Simulation summary

Within r2SCAN+rVV10, the reaction O-H* + MoF6 → O-MoF5* + HF at a full inhibitor layer of butylphosphonic acid (bound by BuPO3H2 + OH* → PC4H10O3* + H2O; 3.4 per nm²), less one molecule per cell, on amorphous SiO2 with 4.1 OH per 100 Å² of surface (in-plane cell area 1.45 nm²) (remark: an unconfirmed saddle; one patch of a glass that a learned potential made; the slab has a lower form) is found to have a d(H–F) of the reacting pair at the TS of 1.04 Å, a d(Mo–O) of the reacting pair at the TS of 2.04 Å, a d(O–H) of the reacting pair at the TS of 1.34 Å and a d(Mo–F) of the reacting pair at the TS of 2.25 Å.